DFT results

Calculations on holes in Zr2Pt2AlSb (I-42d) with r2SCAN + spin-orbit coupling (remark: The undoped crystal's own electrons and holes change the coefficient by 10 μV/K or more up to 10¹⁸ per cm³ at 900 K, and the second set's often at heavier doping and lower temperature too. Those values hang on the gap, and on giving electrons and holes the same relaxation time. HSE06 gives these bands a gap of 1.33 eV) yield a thermoelectric power at 300 K and a carrier density of 1e+18 cm⁻³ of 623 uV/K, a thermoelectric power at 300 K and a carrier density of 1e+19 cm⁻³ of 425 uV/K, a thermoelectric power at 300 K and a carrier density of 1e+20 cm⁻³ of 230 uV/K and a thermoelectric power at 300 K and a carrier density of 1e+21 cm⁻³ of 72 uV/K.